Compound & Symmetry & Case & Functional & Remark & Magnesium-25 quadrupole coupling constant eQV_zz/h [MHz] & EFG asymmetry (Vxx − Vyy)/Vzz & Local spin population from Voronoi analysis [electrons] & s-orbital spin population in the atom's PAW sphere [electrons] & p-projected spin magnetization within the atom's PAW sphere [electrons] \\
\hline
MgO & Fm-3m & Ga on Mg's site next to interstitial H, charge -1, spin 1/2, about C3v symmetry, nucleus: Mg with 6 O at 1.94 to 2.13 Å, 4.21 Å from the atom with the most spin, mean of 3 alike & HSE06 & this charge is never the stable one & -9.89 & 0.02 & 0.003 & 0.001 & 0.001 \\